Computed values

According to r2SCAN + a Boltzmann size-effect model, Pd2LuSi2 (I4/mmm) ((111) top surface, current in that plane and perpendicular to [1-10], single crystal with fully diffuse surfaces) (remark: not checked against measurements; its bulk resistivity comes from a calculation that missed its lab check) has a 295 K resistivity of a square nanowire, 5 nm × 5 nm cross-section of 23.0 μΩ-cm, a 295 K resistivity of a square nanowire, 10 nm × 10 nm cross-section of 16.5 μΩ-cm and a 295 K resistivity of a square nanowire, 20 nm × 20 nm cross-section of 13.3 μΩ-cm.

According to PBE0-D3(BJ)//ωB97X-D3(BJ), gaseous Ru(iPrCp)2 (name: bis(isopropylcyclopentadienyl)ruthenium) (remark: an electronic state is unsure) has an ionisation energy (vertical) of 6.94 eV.

According to transition-state theory on HSE06-D3(BJ) on r2SCAN+rVV10 geometries, one S atom on free-standing pristine monolayer h-BN (remark: not checked against measurements; bonds of the sheet break open; the atom probably desorbs more easily than it passes; rough, by a factor of ten or more; no tunnelling) has a base-10 logarithm of the through-sheet barrier-crossing rate in s⁻¹ (from the landing position, 25 °C) of -104.6 and a base-10 logarithm of the through-sheet barrier-crossing rate in s⁻¹ (from the landing position, 400 °C) of -39.7.

According to r2SCAN meta-GGA, an In atom (with a share of the trapped electrons; neighbours O at 2.05, 2.20 and 2.29 Å; H at 1.79 Å; nearest metal In at 2.85 Å; 1.79 Å from the defect) at an O vacancy holding one H (charge -1; as H on metal; the missing O was bonded to 3 In; nearest metals In at 1.9 Å, In at 1.9 Å, In at 2.0 Å, Zn at 2.9 Å and Ga at 3.5 Å) in amorphous InGaZnO4 (cooled at 3 K/ps) (remark: a learned potential made the glass; metals trap two of the electrons, and in HSE06 such forms are almost never as stable as charge +1; includes a lasting rearrangement of the glass) has a Δns in the atomic sphere relative to the same atom without the defect of 0.10.

At the a collision-limit estimate on ωB97M-V//PBE0-D3(BJ) level, the gas-phase reaction TaFCl4 → TaFCl3 + Cl (remark: not checked against measurements) shows an upper bound on log10(k∞/s⁻¹) at 200 °C of -22.2, an upper bound on log10(k∞/s⁻¹) at 300 °C of -15.2 and an upper bound on log10(k∞/s⁻¹) at 400 °C of -10.3.

According to transition-state theory on HSE06-D3(BJ)//r2SCAN+rVV10, the reaction O-H* + AlEt3 → O-AlEt2* + C2H6 (AlEt3 = triethylaluminium) on amorphous SiO2 with 4.1 OH/nm² (1.45 nm² cell, gas at 10 Pa) (remark: r2SCAN+rVV10 missed its lab check on sticking probabilities; one patch of a glass that a learned potential made; the slab has a lower form) has a common logarithm of the net per-site reaction rate in s⁻¹ at 150 °C, competition from other reactions ignored of 4.4, a common logarithm of the net per-site reaction rate in s⁻¹ at 250 °C, competition from other reactions ignored of 4.3, a common logarithm of the net per-site reaction rate in s⁻¹ at 350 °C, competition from other reactions ignored of 4.3 and a common logarithm of the net per-site reaction rate in s⁻¹ at 450 °C, competition from other reactions ignored of 4.1.

According to LC-ωPBE-D3(BJ)/SMD//B3LYP-D4 with no outer waters, [RuF2(H2O)4]⁺ + F⁻ ⇌ [RuF3(H2O)3] + H2O in water (remark: the same calculation in ωB97M-V/SMD missed its lab check; the method's mean absolute error on like measurements is 8.8 log units) has a log10 of the association constant at 25 °C of 13.8.

According to PBEsol on rescaled r2SCAN geometries, O trapped at a vacancy of N in tantalum heminitride (P-31m) (the lowest of the inequivalent N sites, O next to 6 Ta, including the vacancy's formation, O taken from H2O with release of H2, removed N referred to the pure element) (remark: not checked against measurements) has an E_sol (no ZPE) of 2.47 eV and an impurity solution energy after r2SCAN zero-point correction of 2.25 eV.